{"compound": "PtAl2", "space_group": "Fm-3m", "system": "fluorite-type structure, under a constant hydrostatic pressure of 4 GPa, in tension along [111], other stresses relaxed, stress and strain counted from the hydrostatic state", "method": "DFT (r2SCAN)", "enthalpy change ΔH at a tensile strain of 1% [meV/atom]": 0.7, "enthalpy change ΔH at a tensile strain of 2.5% [meV/atom]": 4.3, "enthalpy change ΔH at a tensile strain of 5% [meV/atom]": 16.3, "enthalpy change ΔH at a tensile strain of 7.5% [meV/atom]": 35.6, "enthalpy change ΔH at a tensile strain of 10% [meV/atom]": 60.4, "enthalpy change ΔH at a tensile strain of 12.5% [meV/atom]": 89.3}